Computed values

According to HSE06 on r2SCAN geometries, a Zn atom (bonded to 4 O and 1 H; to 5 O without the defect; 1.79 Å from the defect) at an O vacancy with one H 2.3 Å away (charge -1; as H on metal; the missing O was bonded to 2 In and 2 Zn; the metals nearest to the vacant site are Zn at 1.6 Å, In at 1.8 Å, Zn at 1.9 Å, In at 2.3 Å and Ga at 3.4 Å) in a-InGaZnO₄ cooled at a rate of 270 × 10¹² K/s (remark: such values missed their lab check; a learned potential made the glass; it may ionize in a larger cell; metals trap two of the electrons, and in HSE06 such forms are almost never as stable as charge +1) has a C_Q(⁶⁷Zn) of -7.9 MHz.

At the DFT-r2SCAN level, a Zn atom (bonded to 3 O; to 4 O without the defect; 2.50 Å from the defect) at an O vacancy holding two H (charge +2; as one H on metal and a hydroxyl; the missing O was bonded to 2 In and 2 Zn; nearest metals Zn at 2.2 Å, In at 2.2 Å, Zn at 2.3 Å, In at 2.6 Å and In at 2.9 Å) in amorphous In-Zn oxide (In:Zn = 2:1) (remark: such values missed their lab check; a learned potential made the glass; includes a lasting rearrangement of the glass) shows a C_Q(⁶⁷Zn) of 44.8 MHz and an EFG tensor asymmetry of 0.34.

At the LAK on r2SCAN geometries level, a Zn atom (bonded to 4 O; 3.39 Å from the defect) at an O vacancy (charge +2; the missing O was bonded to 1 In, 2 Ga and 1 Zn; nearest metals Zn at 2.2 Å, Ga at 2.3 Å, Ga at 2.4 Å, In at 2.5 Å and Zn at 3.4 Å) in a-In–Ga–Zn–O with cation ratio In:Ga:Zn = 3:1:2 (remark: such values missed their lab check; a learned potential made the glass) shows a C_Q(⁶⁷Zn) of 30.1 MHz.

According to DFT-r2SCAN, a Zn atom (bonded to 5 O; 3.97 Å from the defect) at interstitial H (charge +1; as a hydroxyl; nearest metals Ga at 2.4 Å, Zn at 2.7 Å, In at 2.7 Å, Ga at 2.8 Å and In at 3.2 Å) in amorphous In-Ga-Zn oxide (In:Ga:Zn = 3:2:1) (remark: such values missed their lab check; a learned potential made the glass) has a C_Q(⁶⁷Zn) of -14.4 MHz and an EFG tensor asymmetry of 0.71.

At the LAK on r2SCAN geometries level, a Zn atom (bonded to 4 O; 3.73 Å from the defect) at an O vacancy holding one H (charge -1; as H on metal; the missing O was bonded to 4 In; nearest metals In at 1.9 Å, In at 2.0 Å, In at 2.3 Å, In at 2.9 Å and Zn at 3.7 Å) in amorphous InZnO_x (In/Zn = 5/1) (remark: such values missed their lab check; a learned potential made the glass; it may ionize in a larger cell; metals trap two of the electrons, and in HSE06 such forms are almost never as stable as charge +1) shows a C_Q(⁶⁷Zn) of -18.9 MHz.

According to LAK on r2SCAN geometries, a Zn atom (bonded to 4 O; 3.44 Å from the defect) at interstitial H (charge -1; as a hydroxyl; nearest metals Ga at 2.4 Å, Ga at 2.5 Å, Ga at 2.5 Å, Ga at 2.7 Å and Ga at 2.9 Å) in amorphous Ga-Zn oxide (Ga:Zn = 5:1) (remark: such values missed their lab check; a learned potential made the glass; metals trap two of the electrons; includes a lasting rearrangement of the glass) has a C_Q(⁶⁷Zn) of 17.6 MHz.

According to LAK on r2SCAN geometries, a Zn atom (bonded to 4 O; 3.85 Å from the defect) at an O vacancy (charge 0; the missing O was bonded to 1 Ga and 2 Zn; nearest metals Ga at 1.5 Å, Zn at 1.5 Å, Zn at 1.8 Å, Ga at 3.1 Å and Zn at 3.2 Å) in amorphous GaZnO_x (Ga/Zn = 1/5) (remark: such values missed their lab check; a learned potential made the glass) has a C_Q(⁶⁷Zn) of 24.5 MHz.

According to HSE06 on r2SCAN geometries, a Zn atom (bonded to 4 O; 3.70 Å from the defect) at an O vacancy (charge +2; the missing O was bonded to 2 Ga and 2 Zn; nearest metals Zn at 2.1 Å, Ga at 2.5 Å, Zn at 2.5 Å, Ga at 3.3 Å and Ga at 3.3 Å) in a-In–Ga–Zn–O with cation ratio In:Ga:Zn = 1:3:6 (remark: such values missed their lab check; a learned potential made the glass; includes a lasting rearrangement of the glass) has a C_Q(⁶⁷Zn) of 14.5 MHz.